DFT results

Mg₂Ba₂AsPO in Cmcm | M06-SX (remark: doubtful: it includes the strain energy of another functional's geometry) | mixing energy relative to Ba₂Mg₂As₂O and Ba₂Mg₂P₂O in the I4/mmm structure 2.764 meV/atom